Calculated properties

| compound | case | theory | remark | result |
|---|---|---|---|---|
| amorphous HfO2 with 6.7 OH per nm² | surface Hf atom (bonded to 6 O, and to N of the adsorbate; 3.2 Å below the adsorbate-free surface's top heavy atom) beside intact adsorbed SiH3(NEt2), coverage 0.84 per nm² | r2SCAN ΔSCF on r2SCAN+rVV10 geometries | its lab check passed, but had no case like this; one small patch, and a learned potential made the glass; its calibration, in a metal, may not carry over; less sure for a transition metal in a compound | binding energy E_b of the hafnium 4f7/2 level with respect to the vacuum level of the surface without adsorbates (calibrated to one measured line) 20.84 eV |
| bare (111) surface of cubic bixbyite In2O3 | Hf atom (bonded to 4 Cl, and to O of the surface) of intact adsorbed HfCl4, coverage 0.56 per nm² | HSE06 ΔSCF on r2SCAN+rVV10 geometries | its lab check passed, but had no case like this; partly dissociated, with a bond stretched by over 18%; its calibration, in a metal, may not carry over; at best metastable, as a reacted form is lower; less sure for a transition metal in a compound | binding energy E_b of the hafnium 4f7/2 level with respect to the vacuum level of the surface without adsorbates (calibrated to one measured line) 21.98 eV |
| hydroxylated (0001) surface of wurtzite ZnO with 5.6 bridging OH groups per nm² | Hf atom (bonded to 3 N and C, and to 2 O of the surface) of intact adsorbed HfCp(NMe2)3, coverage 0.92 per nm² | PBEsol ΔSCF on r2SCAN+rVV10 geometries | its lab check passed, but had no case like this; the slab has an unscreened polarization field; partly dissociated, with a bond stretched by over 18%; the slab's own field lowers the top's lines by roughly 0.2 eV against the substrate's; its calibration, in a metal, may not carry over; a bond of the surface opens; less sure for a transition metal in a compound | binding energy E_b of the hafnium 4f7/2 level with respect to the vacuum level of the surface without adsorbates (calibrated to one measured line) 18.02 eV |
| OH-terminated amorphous InGaZnO4 (6.9 OH nm⁻²) | Hf atom (in C4H12HfN2; bonded to 2 N, and to 3 O of the surface) of the adsorbed product of the step O-H* + O-Hf(NMe2)3* → (O)2Hf(NMe2)2* + HNMe2 (earlier: Hf(NMe2)4 binds at O-H and loses NMe2 as HNMe2), coverage 0.86 per nm² | PBEsol ΔSCF on r2SCAN+rVV10 geometries | its lab check passed, but had no case like this; one small patch, and a learned potential made the glass; the surface is metastable, as it has a lower form; its calibration, in a metal, may not carry over; the product may have lower forms; less sure for a transition metal in a compound | binding energy E_b of the hafnium 4f7/2 level with respect to the vacuum level of the surface without adsorbates (calibrated to one measured line) 19.76 eV |
| hydroxylated (001) surface of anatase TiO2 with 4.7 terminal OH groups per nm² | Hf atom (bonded to 4 N, and to 2 O of the surface) of intact adsorbed Hf(NMe2)4, coverage 0.78 per nm² | PBEsol ΔSCF on r2SCAN+rVV10 geometries | its lab check passed, but had no case like this; the real surface's full reconstruction is left out; its calibration, in a metal, may not carry over; at best metastable, as a reacted form is lower; less sure for a transition metal in a compound | binding energy E_b of the hafnium 4f7/2 level with respect to the vacuum level of the surface without adsorbates (calibrated to one measured line) 21.04 eV |
| clean (111) surface of iridium | Hf atom (bonded to 4 N, and to 2 Ir of the surface) of intact adsorbed Hf(NEtMe)4, coverage 0.63 per nm² | RPBE ΔSCF on r2SCAN+rVV10 geometries | its lab check passed, but had no case like this; its calibration, in a metal, may not carry over; less sure for a transition metal in a compound | Hf 4f7/2 BE (vs. E_F, one-point calibration to experiment) 15.11 eV |
| clean (110) surface of tantalum | Hf atom (bonded to 4 Cl, and to 2 Ta of the surface) of intact adsorbed HfCl4, coverage 0.81 per nm² | r2SCAN ΔSCF on r2SCAN+rVV10 geometries | its lab check passed, but had no case like this; partly dissociated, with a bond stretched by over 18%; its calibration, in a metal, may not carry over; less sure for a transition metal in a compound | Hf 4f7/2 BE (vs. E_F, one-point calibration to experiment) 15.07 eV |
| OH-terminated amorphous Al2O3 (7.2 OH nm⁻²) | Hf atom (in a molecule with no bond to the surface; bonded to 12 C) of intact adsorbed HfCp2Me2, coverage 0.90 per nm² | HSE06 ΔSCF on r2SCAN+rVV10 geometries | its lab check passed, but had no case like this; one small patch, and a learned potential made the glass; the surface is metastable, as it has a lower form; its calibration, in a metal, may not carry over; less sure for a transition metal in a compound | binding energy E_b of the hafnium 4f7/2 level with respect to the vacuum level of the surface without adsorbates (calibrated to one measured line) 20.14 eV |